First-principles data

Task: estimate the r2SCAN+rVV10 with HSE06 band edges result for the SrBi2O4 (100)/SrMg2Bi2 (0001) heterojunction (remark: this method missed its lab check).
Answer: conduction band discontinuity ΔEc (positive if higher in SrBi2O4) -0.18 eV

Q: What does r2SCAN+rVV10 with HSE06 band edges give for P-4m2 InGaP2(112) [zincblende (110)] on Cmc21 Bi2GeO5(110) (remark: this method missed its lab check)?
A: The conduction band discontinuity ΔEc (positive if higher in InGaP2) is 0.56 eV.

Q: What does HSE give for the MgSiAs2 (001)/MgGeAs2 (001) heterojunction, fit 2 (remark: not checked against measurements)?
A: The conduction band discontinuity ΔEc (positive if higher in MgSiAs2) is 0.06 eV.

Task: estimate the r2SCAN+rVV10 with HSE06 band edges result for the orthorhombic BaTiO3 (010)/Bi2In4S9 (001) heterojunction (remark: this method missed its lab check).
Answer: conduction band discontinuity ΔEc (positive if higher in BaTiO3) -0.43 eV

Task: estimate the r2SCAN+rVV10 with HSE06 band edges result for the PbSe (111)/Ag2ZnSiS4 (010) heterojunction (remark: this method missed its lab check).
Answer: conduction band discontinuity ΔEc (positive if higher in PbSe) -0.55 eV

Q: What does r2SCAN+rVV10 with HSE06 band edges give for the K3Bi (10-10)/Te (10-10) heterojunction (remark: this method missed its lab check)?
A: The conduction band discontinuity ΔEc (positive if higher in K3Bi) is 0.09 eV.

Task: estimate the r2SCAN+rVV10 with HSE06 band edges result for Pbca ZnSb(010) on R-3m RbTbS2(10-14) (remark: 4f levels left out; this method missed its lab check).
Answer: conduction band discontinuity ΔEc (positive if higher in ZnSb) -0.60 eV

Q: What does r2SCAN+rVV10 with HSE06 band edges give for the SnS (100)/CeO2 (111) heterojunction (remark: this method missed its lab check)?
A: The conduction band discontinuity ΔEc (positive if higher in SnS) is 0.14 eV.

Task: estimate the r2SCAN+rVV10 with HSE06 band edges result for the Bi2O2Se (103)/SiSe2 (110) heterojunction.
Answer: conduction band discontinuity ΔEc (positive if higher in Bi2O2Se) -1.01 eV

Task: estimate the r2SCAN+rVV10 result for the AlInAs2 (001) [zincblende (100)]/MgGeP2 (001) heterojunction (remark: not checked against measurements).
Answer: conduction band discontinuity ΔEc (positive if higher in AlInAs2) -0.09 eV

Task: estimate the r2SCAN+rVV10 with HSE06 band edges result for the Bi2GeTe4 (0001)/cubic ZrO2 (111) heterojunction (remark: this method missed its lab check).
Answer: conduction band discontinuity ΔEc (positive if higher in Bi2GeTe4) -1.90 eV

Task: estimate the r2SCAN+rVV10 with HSE06 band edges result for the PbS (110)/HfSiO4 (100) heterojunction (remark: this method missed its lab check).
Answer: conduction band discontinuity ΔEc (positive if higher in PbS) -3.35 eV

Task: estimate the r2SCAN+rVV10 with HSE06 band edges result for the CdGeAs2 (110)/BiInO3 (100) heterojunction (remark: this method missed its lab check).
Answer: conduction band discontinuity ΔEc (positive if higher in CdGeAs2) -1.34 eV

Q: What does r2SCAN+rVV10 with HSE06 band edges give for the MgGeAs2 (110)/TlI (111) heterojunction (remark: this method missed its lab check)?
A: The conduction band discontinuity ΔEc (positive if higher in MgGeAs2) is 0.34 eV.

Task: estimate the r2SCAN+rVV10 with HSE06 band edges result for the GeSb2Te4 (0001)/Tl2BeF4 (100) heterojunction (remark: this method missed its lab check).
Answer: conduction band discontinuity ΔEc (positive if higher in GeSb2Te4) -2.46 eV

Task: estimate the r2SCAN+rVV10 with dielectric-dependent hybrid r2SCAN band edges result for the MgSiAs2 (001)/AlAs (100) heterojunction, fit 2 (remark: not checked against measurements).
Answer: conduction band discontinuity ΔEc (positive if higher in MgSiAs2) -0.01 eV

Q: What does r2SCAN+rVV10 with HSE06 band edges give for P63mc PbI2(0001) [4H polytype] on Pm-3m ScF3(110) (remark: this method missed its lab check)?
A: The conduction band discontinuity ΔEc (positive if higher in PbI2) is -0.36 eV.

Q: What does r2SCAN+rVV10 with HSE06 band edges give for the BiI3 (0001)/CaWO4 (112) heterojunction (remark: this method missed its lab check)?
A: The conduction band discontinuity ΔEc (positive if higher in BiI3) is -2.24 eV.

Q: What does r2SCAN+rVV10 with HSE06 band edges give for the SrMg2N2 (0001)/PbS (100) heterojunction (remark: this method missed its lab check)?
A: The conduction band discontinuity ΔEc (positive if higher in SrMg2N2) is 2.56 eV.

Q: What does r2SCAN+rVV10 with HSE06 band edges give for Imma SiB3(010) on Pbca ZnSb(010) (remark: this method missed its lab check)?
A: The conduction band discontinuity ΔEc (positive if higher in SiB3) is 0.59 eV.

Task: estimate the r2SCAN+rVV10 with HSE06 band edges result for I-42d ZnSnSb2(110) on Pnma BiCuS2(100) (remark: this method missed its lab check).
Answer: conduction band discontinuity ΔEc (positive if higher in ZnSnSb2) 0.15 eV

Q: What does r2SCAN+rVV10 with HSE06 band edges give for the Pb2ZrTiO6 (110) [perovskite (100)]/AgAlS2 (101) heterojunction (remark: this method missed its lab check)?
A: The conduction band discontinuity ΔEc (positive if higher in Pb2ZrTiO6) is -1.23 eV.

Task: estimate the r2SCAN+rVV10 with HSE06 band edges result for the ilmenite-type CaSnO3 (0001)/GeSb2Te4 (0001) heterojunction (remark: this method missed its lab check).
Answer: conduction band discontinuity ΔEc (positive if higher in CaSnO3) 2.70 eV

Q: What does r2SCAN+rVV10 with HSE06 band edges give for P4/nmm BiOBr(001) on C2/c Y2MoO6(100) (remark: this method missed its lab check)?
A: The conduction band discontinuity ΔEc (positive if higher in BiOBr) is -1.83 eV.

Task: estimate the r2SCAN+rVV10 with HSE06 band edges result for the ZnSe (100)/Pb2ZrTiO6 (110) [perovskite (100)] heterojunction (remark: this method missed its lab check).
Answer: conduction band discontinuity ΔEc (positive if higher in ZnSe) -0.10 eV

Q: What does r2SCAN+rVV10 with dielectric-dependent hybrid r2SCAN band edges give for F-43m GaAs(111)B on F-43m AlAs(111)A, fit 3 (remark: not checked against measurements)?
A: The conduction band discontinuity ΔEc (positive if higher in GaAs) is -0.24 eV.
In the lab, the interface of GaAs with AlAs shows a conduction band offset of 0.29 eV (AlAs's edge is the higher, 300 K).

Q: What does r2SCAN+rVV10 with HSE06 band edges give for the CsPbF3 (100)/Ba2ZrO4 (001) heterojunction (remark: this method missed its lab check)?
A: The conduction band discontinuity ΔEc (positive if higher in CsPbF3) is -0.71 eV.

Q: What does r2SCAN+rVV10 with HSE06 band edges give for the Al6Ge5 (11-20)/Si (111) heterojunction (remark: this method missed its lab check)?
A: The conduction band discontinuity ΔEc (positive if higher in Al6Ge5) is -0.04 eV.

Task: estimate the r2SCAN+rVV10 with HSE06 band edges result for the Bi2SiO5 (110)/Cu3NbS4 (110) heterojunction (remark: this method missed its lab check).
Answer: conduction band discontinuity ΔEc (positive if higher in Bi2SiO5) -0.03 eV

Q: What does r2SCAN+rVV10 with HSE06 band edges give for the rhombohedral MoS2 (0001)/GeSb2Te4 (0001) heterojunction (remark: this method missed its lab check)?
A: The conduction band discontinuity ΔEc (positive if higher in MoS2) is 0.28 eV.

Q: What does r2SCAN+rVV10 with HSE06 band edges give for the Bi2O2S (110)/Ba2PbO4 (112) heterojunction (remark: this method missed its lab check)?
A: The conduction band discontinuity ΔEc (positive if higher in Bi2O2S) is 0.16 eV.

Task: estimate the r2SCAN+rVV10 with HSE06 band edges result for the Bi4Si3O12 (100)/4H SiC (11-20) heterojunction (remark: this method missed its lab check).
Answer: conduction band discontinuity ΔEc (positive if higher in Bi4Si3O12) -0.27 eV